Calculated properties

Calculations on orthorhombic Sn2Pb6Se3Te5 [Amm2, No. 38] with LAK yield a theoretical energy of the lowest unoccupied state relative to the highest occupied state of 0.170 eV.
With r2SCAN+D3(BJ), we obtain for rhombohedral InHgAsSe [R3m, No. 160] a theoretical energy of the lowest unoccupied state relative to the highest occupied state of 0.000 eV.